Computed values

r2SCAN run on monoclinic ZrO2 (space group P21/c), Sb on Zr's site, net spin 0 μB at charge +1 and 1 μB at charge 0 (remark: one charge is never the lowest (negative U)) finished: ΔQ (+1/0) = 2.28 amu^½ Å, largest atom displacement on changing charge state, +1/0 = 0.26 Å
r2SCAN run on MgO, Co on the Mg site, total magnetic moment 3 μB for q = 0 and 2 μB for q = -1 finished: ΔQ (0/-1) = 1.11 amu^½ Å, largest atom displacement on changing charge state, 0/-1 = 0.09 Å
r2SCAN run on alpha-Al2O3, C on the O site, μ_tot(q = -1) = 1 μB, μ_tot(q = -2) = 0 μB, q = -2 in a metastable atomic configuration finished: ΔQ (-1/-2) = 1.28 amu^½ Å, largest atom displacement on changing charge state, -1/-2 = 0.10 Å
HISS run on rutile (TiO2), Al on the Ti site, total magnetic moment 2 μB for q = +1 and 1 μB for q = 0 (remark: depends on the cell's size) finished: ΔQ (+1/0) = 3.10 amu^½ Å, largest atom displacement on changing charge state, +1/0 = 0.25 Å